Hf26C (Im-3m, no. 229) / r2SCAN (remark: the magnetic order is undecided) / net magnetization: 0.03 Bohr magnetons per atom
Ir2SiS3 (Pc) / r2SCAN+rVV10 / net magnetization: 0.00 Bohr magnetons per atom
Ba2Si (Fm-3m) / HSE06 / net magnetization: 0.00 Bohr magnetons per atom
Ni4GaSb3 (Pmm2, no. 25) / r2SCAN / net magnetization: 0.00 Bohr magnetons per atom
KCr2Te4 (Pmmn, no. 59) / r2SCAN+rVV10 (remark: the magnetic order is undecided) / net magnetization: 0.79 Bohr magnetons per atom
Rb7Bi4Hf3TaO18 (Pm, no. 6) / r2SCAN / net magnetization: 0.00 Bohr magnetons per atom
Mg13Cd7Zn14SnSe35 (P1, no. 1) / HSEsol / net magnetization: 0.00 Bohr magnetons per atom
BaPd3O4 (Pm-3n, no. 223) / r2SCAN / net magnetization: 0.00 Bohr magnetons per atom
MnIn2Ga8HfF36 (C2, no. 5) / r2SCAN (remark: the magnetic order is undecided) / net magnetization: 0.10 Bohr magnetons per atom
PbCeTh2O8 (P4/mmm, no. 123) / r2SCAN / net magnetization: 0.00 Bohr magnetons per atom
Ti5ZnSb3 (P63/mcm, no. 193) / PBEsol / net magnetization: 0.00 Bohr magnetons per atom
RbMn7Ge2 (Cmcm, no. 63) / r2SCAN / net magnetization: 0.35 Bohr magnetons per atom